Simulation summary

We ran PBEsol on AuBi2 (P6/mmm) and found that its DOS near E_F (about ±0.2 eV) is 0.496 states/eV per atom and its average band velocity magnitude at E_F is 9.298 10⁵ m/s.
When B2 IrTi is calculated with PW91, the DOS near E_F (about ±0.2 eV) is 1.722 states/eV per atom.